Crystal & Space group & Case & Theory & Remark & Result & experiment \\
\hline
triclinic Ag$_2$GaBSSe$_3$ & P1, triclinic & (001)-plane biaxial strain: +2% & DFT-PBEsol & doubtful & static dielectric constant 12.1 & - \\
trigonal AlPbTe$_3$ & P$\bar{3}$1m, trigonal & - & rev-vdW-DF2 & - & density of states within about 0.2 eV of the Fermi level 0.740 states/eV per atom & - \\
Pb3SnTe4 & P4/mmm & - & DFT (r2SCAN) & - & lattice constant a 4.590 Å; lattice constant c 13.02 Å; density 7.572 g/cm³; mean distance to the nearest neighbour 3.230 Å & - \\
tetragonal MgPb$_2$Zn$_2$Se$_5$ & I$\bar{4}$m2, tetragonal & - & optB88-vdW & - & electron effective mass 1.38 electron masses & - \\
AgIn2AsS2 & I-4m2 & at 1 GPa & hybrid DFT (HSE06) & - & volume 25.6 Å³ per atom & - \\
trigonal CaTlO$_6$Br & P312, trigonal & lattice fixed to that of CaTlO$_6$I & hybrid DFT (HSE06) & - & calculated smallest direct gap 2.286 eV & - \\
cubic Ag$_4$HF$_3$ & Pm$\bar{3}$m, cubic & - & AM05 & - & volume 14.0 Å³ per atom & - \\
AlN & Fm-3m & -1.6% uniaxial strain along [111] & PBE0 & - & calculated band gap 6.66 eV & unstrained AlN (2H, P63mc): band gap 6.2 eV (direct) \\
orthorhombic Cs$_2$Pt$_3$Te$_4$ & Fmmm, orthorhombic & - & PET-MAD-S 1.6 (machine-learned potential) & - & bulk modulus 18 GPa & - \\
orthorhombic Tl$_3$H$_2$F & Immm, orthorhombic & pressure: 1.5 GPa & DFT-PBEsol & - & lowest optical phonon at the zone centre (negative if imaginary) -506.4 cm⁻¹ & - \\
orthorhombic Mg$_2$Zn$_2$S$_3$Se & Cmm2, orthorhombic & - & DFT-PBEsol & - & formation energy -1.05 eV per atom & - \\
Sc3Ni2Zn & P4/mmm & +1.2% biaxial strain in the (100) plane & PET-OMat-S (machine-learned potential) & - & volume 17.0 Å³ per atom & - \\
MgZnPb2Br8 & C2/m & -3% uniaxial strain along [010] & HSE06+D3(BJ) & - & calculated smallest direct gap 3.707 eV; energy relative to the unstrained cell 3.441 meV/atom; uniaxial stress, positive in tension -1.287 GPa & - \\
LiRuBr6 & R-3 & - & SevenNet-l3i5 (machine-learned potential) & not the ground state & volume 28.5 Å³ per atom & - \\
rhombohedral Hg$_7$STe$_6$ & R$\bar{3}$m, rhombohedral & - & DFT-PBEsol & - & formation energy -0.06 eV per atom & - \\
tetragonal CaRhNiGe$_2$ & I$\bar{4}$m2, tetragonal & - & DFT (r2SCAN) & - & lowest optical phonon at the zone centre (negative if imaginary) 125.7 cm⁻¹ & - \\